| Compound | Space group | Case | Theory | Result |
|---|---|---|---|---|
| NbPt6In | P4/mmm | Ti incorporated on the Nb sublattice, 1 in 4 | GAM | density of states within about 0.4 eV of the Fermi level 0.404 states/eV per atom |
| Ba8ZnGa2 | C2/m | - | r2SCAN | density of states within about 0.4 eV of the Fermi level 0.955 states/eV per atom |
| Ca2Zn2In | P4/mbm | Ag incorporated on the In sublattice, 1 in 6 | r2SCAN | density of states within about 0.4 eV of the Fermi level 0.555 states/eV per atom |
| Ti3NbN4 | Pm-3m | Fe incorporated on the Ti sublattice, 1 in 12 | PBEsol | density of states within about 0.4 eV of the Fermi level 0.446 states/eV per atom; spin polarisation near the Fermi level -6.37 %; largest spin moment on one atom 2.975 μB |
| Ca2Cu4PtGe3 | C222 | Al incorporated on the Ge sublattice (4-fold site), 1 in 9 | PBEsol | density of states within about 0.4 eV of the Fermi level 0.402 states/eV per atom |
| SrZn2 | P6_3/mmc | - | HSE06 | density of states within about 0.4 eV of the Fermi level 0.451 states/eV per atom |
| RhNi3Se8 | P-3m1 | - | SG4 | density of states within about 0.4 eV of the Fermi level 0.437 states/eV per atom |
| Pt4SSe6Te | P1 | Sb incorporated on the S sublattice, 1 in 4 | HSE12 | density of states within about 0.4 eV of the Fermi level 0.086 states/eV per atom |
| Ti8MnWCo2 | C2/m | - | LDA | density of states within about 0.4 eV of the Fermi level 1.253 states/eV per atom |
| NaPd3Ge2 | Imma | Cd incorporated on the Pd sublattice (site 2 of 2), 1 in 18 | PBEsol | density of states within about 0.4 eV of the Fermi level 0.265 states/eV per atom |
| L12 NbRh3 | - | - | r2SCAN | density of states within about 0.4 eV of the Fermi level 0.587 states/eV per atom |
| Y6Si2PTe3 | C2/m | neutral missing Si atom, 36-atom cell | PBEsol | density of states within about 0.4 eV of the Fermi level 0.322 states/eV per atom |
| Hf5Ga2N3 | R-3m | neutral Ga-on-N antisite (site 1 of 2), 40-atom cell | r2SCAN+SOC | density of states within about 0.4 eV of the Fermi level 0.336 states/eV per atom |
| A15 tungsten | - | substitutional Lu atom (12-fold site), 1 in 32 | PBEsol | density of states within about 0.4 eV of the Fermi level 0.534 states/eV per atom |
| CoNi2Sb | P4/mmm | Sn incorporated on the Sb sublattice, 25% Sn | HSE06 | density of states within about 0.4 eV of the Fermi level 0.522 states/eV per atom |
| Sr2Rh5Zn5 | Pmmm | neutral antisite Rh on the Zn sublattice (next to 4 Rh and 4 Zn), 24-atom cell | HSE06 | density of states within about 0.4 eV of the Fermi level 0.404 states/eV per atom |
| Cu2Al3 | P-3m1 | Ge incorporated on the Cu sublattice, 1 in 12 | PBEsol | density of states within about 0.4 eV of the Fermi level 0.284 states/eV per atom |
| Nb3S4 | P6_3/m | - | r2SCAN | density of states within about 0.4 eV of the Fermi level 0.418 states/eV per atom |
| Pb2CdTe3 | Immm | - | r2SCAN | density of states within about 0.4 eV of the Fermi level 0.115 states/eV per atom; shear modulus (Hill average) 21.27 GPa; Young's modulus (Hill average) 55.06 GPa; Poisson's ratio (Hill average) 0.294; longitudinal speed of sound in a polycrystal 3.074 km/s; transverse speed of sound in a polycrystal 1.661 km/s |
| CrAg3Se4 | P-43m | - | r2SCAN | density of states within about 0.4 eV of the Fermi level 0.541 states/eV per atom; spin polarisation near the Fermi level 34.67 %; largest spin moment on one atom 2.125 μB |
| Hf4InGeN2 | P-6m2 | neutral missing In atom, 32-atom cell | r2SCAN | density of states within about 0.4 eV of the Fermi level 0.402 states/eV per atom |
| LaRhPdGa2 | I-4m2 | Ag incorporated on the Pd sublattice, 1 in 5 | r2SCAN+SOC | density of states within about 0.4 eV of the Fermi level 0.629 states/eV per atom |
| Sb4Se3 | C2/m | P incorporated on the Se sublattice (site 3 of 3), 1 in 18 | HSE06+D3(BJ) | density of states within about 0.4 eV of the Fermi level 0.096 states/eV per atom |
| Sr8Pd12Cu4SnSb15 | Imm2 | - | r2SCAN | density of states within about 0.4 eV of the Fermi level 0.385 states/eV per atom |